First-principles data

Compound & Symmetry & Case & Method & Remark & Result \\
\hline
LaY5Mo2O12 & P1 & - & HSE06 & doubtful & electron effective mass 1.20 mₑ \\
normal spinel Mg₂SnO₄ & - & - & PET-OMat-S (machine-learned potential) & - & mean phonon thermal conductivity κ_ph at a temperature of 300 K 22.41 W/m·K; lattice thermal conductivity (κ_xx + κ_yy + κ_zz)/3 at 300 K with one isotope per element 23.36 W/m·K \\
Cd3 Mg2 S3 Se2 & R3m & biaxially strained by +3% in the (0001) plane & HSE03 & - & calculated minimum direct band gap 1.782 eV \\
Pb6S5 & C2/m & -1% biaxial strain in the (001) plane & r2SCAN & - & lattice parameter along the a axis 7.109 angstrom; b lattice parameter 12.33 angstrom; unit-cell edge length c 7.318 angstrom; mass per unit volume 7.682 g/cm3; average nearest-neighbor distance ⟨d_NN⟩ 2.938 angstrom; min. S–1NN distance 2.931 angstrom \\
ordered Ta₀.₅Nb₀.₅Si₂ & Cm & - & MS2 & - & calculated band gap 0.0 eV \\
Ge1 La1 Ni4 & Cmmm & - & r2SCAN & - & atomic volume 15 Å3/atom \\
ordered PdIn₀.₅Ga₀.₅ & Fm3̄m & - & SCAN & - & atomic volume 16 Å3/atom \\
In2GaP3 & R3 & - & PBEsol & - & reciprocal of the direction-averaged inverse hole effective mass 0.176 mₑ \\